{"formula": "Ti3CuAg2S8", "sg": "R-3m, No. 166", "xc": "DFT-PBEsol", "bulk modulus [GPa]": 90}
{"formula": "Hf2MoSi2", "sg": "P4/mbm, No. 127", "xc": "MACE-MPA-0 (machine-learned potential)", "bulk modulus [GPa]": 177}
{"formula": "MnIn", "sg": "P4/mmm", "xc": "DFT-r2SCAN", "remark": "doubtful", "bulk modulus [GPa]": 49}
{"formula": "IrPd8", "sg": "I4/mmm, No. 139", "xc": "SevenNet-0 (machine-learned potential)", "bulk modulus [GPa]": 171}
{"formula": "SrCaAg", "sg": "C2/m, No. 12", "xc": "PET-OMat-S (machine-learned potential)", "bulk modulus [GPa]": 22}
{"formula": "Mn3Cr5Fe3Si5", "sg": "R3m, No. 160", "xc": "MACE-MPA-0 (machine-learned potential)", "bulk modulus [GPa]": 170}
{"formula": "La2Cu6P3", "sg": "P-62m, No. 189", "xc": "PET-OMat-S (machine-learned potential)", "bulk modulus [GPa]": 104}
{"formula": "Sc2NiPtSe7", "sg": "Imma", "xc": "PET-OMat-S (machine-learned potential)", "bulk modulus [GPa]": 83}
{"formula": "MgSc2Pd3", "sg": "P4/mmm, No. 123", "xc": "DFT-PBEsol", "bulk modulus [GPa]": 115}
{"formula": "Hg3SSe2", "sg": "Cmc21, No. 36", "xc": "DFT-PBEsol", "bulk modulus [GPa]": 54}
{"formula": "Ti2InAl", "sg": "P4/mmm, No. 123", "xc": "PET-OMAD-S (machine-learned potential)", "bulk modulus [GPa]": 108}
{"formula": "Rb4STe", "sg": "R-3m, No. 166", "xc": "DFT-PBEsol", "bulk modulus [GPa]": 15}
{"formula": "RhPoBr", "sg": "C2/m, No. 12", "xc": "PET-MAD-S 1.6+D3(BJ) (machine-learned potential)", "bulk modulus [GPa]": 37}
{"formula": "Hf3Pd2In3", "sg": "P-62m, No. 189", "xc": "SevenNet-0 (machine-learned potential)", "bulk modulus [GPa]": 123}
{"formula": "ScTi2N3", "sg": "Immm, No. 71", "xc": "DFT-PBEsol", "bulk modulus [GPa]": 269}
{"formula": "V3CrPt12", "sg": "Im-3m, No. 229", "xc": "DFT-PBEsol", "bulk modulus [GPa]": 272}